Calculations on orthorhombic GeN2H4 (No. 60) with the Bethe-Salpeter equation (on r2SCAN's bands) yield an energy of the first bright exciton relative to the lowest singlet exciton of 1 meV and an energy of the first non-dark singlet exciton relative to the lowest singlet of 1 meV. With the Bethe-Salpeter equation (on r2SCAN's bands), we obtain for Ba2PbO3 (Immm) an energy of the first bright exciton relative to the lowest singlet exciton of 0.000 meV. With the Bethe-Salpeter equation (on r2SCAN's bands), we obtain for orthorhombic SnNaI3 (No. 44) (gap: HSE06) an energy of the first bright exciton relative to the lowest singlet exciton of 0.000 meV.